Simulation summary

At the HSE06 ΔSCF on r2SCAN+rVV10 geometries level, a C atom (in C4H10InO3; bonded to 2 H, O and C) of the adsorbed product of the step O-InEt2* + O3 → O-InEt(OOOEt)* (earlier: InEt3 binds at O-H and loses Et as C2H6) on α-cristobalite SiO2(101) with 4.9 single silanols per nm² (coverage 0.61 per nm²) (remark: its lab check passed, but had no case like this; the product may have lower forms) shows a core-level C 1s binding energy (from the vacuum level of the adsorbate-free surface, calibrated to one measured line) of 291.98 eV.
At the r2SCAN ΔSCF on r2SCAN+rVV10 geometries level, a C atom (bonded to O and 2 C) of intact adsorbed acetylacetone (enol) on bare, unpassivated amorphous Al$_2$O$_3$ (adsorbate coverage of 0.90 per nm²) (remark: one small patch, and a learned potential made the glass; at best metastable, as a reacted form is lower) shows a core-level C 1s binding energy (from the vacuum level of the adsorbate-free surface, calibrated to one measured line) of 292.25 eV.
According to HSE06 ΔSCF on r2SCAN+rVV10 geometries, a C atom (in C10H14InO4; bonded to H and 2 C; one of 2 alike) of the adsorbed product of the step O-H* + In(acac)3 → O-In(acac)2* + Hacac on hydroxylated wurtzite ZnO(0001), with 5.6 bridging OH per nm² (coverage 0.92 per nm²) (remark: its lab check passed, but had no case like this; the slab has an unscreened polarization field; the slab's own field lowers the top's lines by roughly 0.2 eV against the substrate's; the product may have lower forms) has a core-level C 1s binding energy (from the vacuum level of the adsorbate-free surface, calibrated to one measured line) of 287.98 eV.
At the r2SCAN ΔSCF on r2SCAN+rVV10 geometries level, a C atom (bonded to 2 H, C and Al, and to Ta of the surface; one of 2 alike) of intact adsorbed AlEt3 on distorted, bare (100) slab of cubic TaN (adsorbate coverage of 0.65 per nm²) (remark: its lab check passed, but had no case like this; the thin slab distorts; the surface is metastable, as it has a lower form; the slab is probably too thin, so it may be 0.4 eV off) shows a core-level C 1s binding energy (from the Fermi level, calibrated to one measured line) of 284.73 eV.
According to r2SCAN ΔSCF on r2SCAN+rVV10 geometries, a C atom (in C6H17N2OZr; bonded to 2 H, N and C; one of 2 alike) of the adsorbed product of the step O-Zr(NEtMe)3* + H2O → O-Zr(NEtMe)2(OH)* + HNEtMe (earlier: Zr(NEtMe)4 binds at O-H and loses NEtMe as HNEtMe) on hydroxylated hexagonal La2O3(0001), with 10.0 OH per nm² (coverage 0.83 per nm²) (remark: its lab check passed, but had no case like this; one of several forms of this termination; the surface is metastable, as it has a lower form; the product may have lower forms; a little less sure, as it converged slowly) has a core-level C 1s binding energy (from the vacuum level of the adsorbate-free surface, calibrated to one measured line) of 289.47 eV.
According to PBEsol ΔSCF on r2SCAN+rVV10 geometries, a C atom (in C7H12NOZr; bonded to 3 H and N; one of 2 alike) of the adsorbed product of the step O-Zr(C5H5)(NMe2)2* + H2O → O-Zr(C5H5)(NMe2)(OH)* + HNMe2 (earlier: ZrCp(NMe2)3 binds at O-H and loses NMe2 as HNMe2) on hydroxylated m-HfO$_2$(-111) with terminal and bridging OH coverages of 2.3 and 2.3 nm⁻² (adsorbate coverage of 0.76 per nm²) (remark: its lab check passed, but had no case like this; the product may have lower forms) has a core-level C 1s binding energy (from the vacuum level of the adsorbate-free surface, calibrated to one measured line) of 290.29 eV.
At the r2SCAN ΔSCF on r2SCAN+rVV10 geometries level, a C atom (in C11H10Co2O5; bonded to O and Co, and to Cu of the surface; C-O 1.16 Å, C-Co 1.76 Å, C-surface Cu 2.19 Å; one of 2 alike) of the adsorbed product of the step CCTBA → CO* + C11H10Co2O5* (CCTBA dissociates at its Co-C bond) on bare Cu(111) surface (adsorbate coverage of 1.14 per nm²) (remark: its lab check passed, but had no case like this; the product may have lower forms) shows a core-level C 1s binding energy (from the Fermi level, calibrated to one measured line) of 285.93 eV.
At the HSE06 ΔSCF on r2SCAN+rVV10 geometries level, a C atom (in C6H16HfN2; bonded to 3 H and C; one of 2 alike) of the adsorbed product of the step O-H* + O-Hf(NEtMe)3* → (O)2Hf(NEtMe)2* + HNEtMe (earlier: Hf(NEtMe)4 binds at O-H and loses NEtMe as HNEtMe) on hydroxylated monoclinic ZrO2(-111), with 4.5 bridging OH per nm² (coverage 0.75 per nm²) (remark: its lab check passed, but had no case like this; the product may have lower forms) shows a core-level C 1s binding energy (from the vacuum level of the adsorbate-free surface, calibrated to one measured line) of 289.52 eV.